DFT results

| Crystal | Symmetry | Functional | Result |
|---|---|---|---|
| (C<sub>2</sub>H<sub>10</sub>N<sub>2</sub>)Br<sub>2</sub> | C2/m | r²SCAN+rVV10 | C-site V<sub>zz</sub> 3.72 ×10²¹ V/m²; EFG asymmetry (C) 0.39; N-site V<sub>zz</sub> 2.16 ×10²¹ V/m²; EFG asymmetry (N) 0.31; absolute value of the nuclear quadrupole coupling constant of nitrogen 1.07 MHz; N NQR frequency ν<sub>NQR</sub> (highest line) 0.885 MHz |
| Ca2Cu4ZnSi3 | P-4m2 | r2SCAN | Ca-site V<sub>zz</sub> 1.14 ×10²¹ V/m²; EFG asymmetry (Ca) 0.23; absolute value of the nuclear quadrupole coupling constant of calcium 1.12 MHz; Ca NQR frequency ν<sub>NQR</sub> (highest line) 0.239 MHz; Zn-site V<sub>zz</sub> 1.32 ×10²¹ V/m²; EFG asymmetry (Zn) 0.00 |
| C15H12Br2O | Cc | r²SCAN+rVV10 | O-site V<sub>zz</sub> -17.3 ×10²¹ V/m²; EFG asymmetry (O) 0.22; absolute value of the nuclear quadrupole coupling constant of oxygen 10.7 MHz; O NQR frequency ν<sub>NQR</sub> (highest line) 3.18 MHz |
| LaFeZr<sub>2</sub>N<sub>4</sub> | Cmcm | r2SCAN | La-site V<sub>zz</sub> -9.61 ×10²¹ V/m²; EFG asymmetry (La) 0.78; absolute value of the nuclear quadrupole coupling constant of lanthanum 47.9 MHz; La NQR frequency ν<sub>NQR</sub> (highest line) 9.59 MHz; Fe-site V<sub>zz</sub> 2.55 ×10²¹ V/m²; EFG asymmetry (Fe) 0.53 |
| AgPO<sub>3</sub> | Pnma | r2SCAN | Ag-site V<sub>zz</sub> -16.3 ×10²¹ V/m²; EFG asymmetry (Ag) 0.39; P-site V<sub>zz</sub> -8.39 ×10²¹ V/m²; EFG asymmetry (P) 0.49 |
| Ac<sub>3</sub>NiGa<sub>2</sub>O<sub>9</sub> | P-3m1 | r²SCAN+U | Ni-site V<sub>zz</sub> 0.13 ×10²¹ V/m²; EFG asymmetry (Ni) 0.00; absolute value of the nuclear quadrupole coupling constant of nickel 0.490 MHz; Ni NQR frequency ν<sub>NQR</sub> (highest line) 0.245 MHz; Ga-site V<sub>zz</sub> -0.42 ×10²¹ V/m²; EFG asymmetry (Ga) 0.00 |
| Ni2B | C2/m | r2SCAN | B-site V<sub>zz</sub> 0.19 ×10²¹ V/m²; EFG asymmetry (B) 0.90; absolute value of the nuclear quadrupole coupling constant of boron 0.185 MHz; B NQR frequency ν<sub>NQR</sub> (highest line) 0.104 MHz |
| InIr<sub>4</sub>Te<sub>8</sub> | F-43m | r²SCAN+rVV10 | In-site V<sub>zz</sub> 0.00 ×10²¹ V/m² |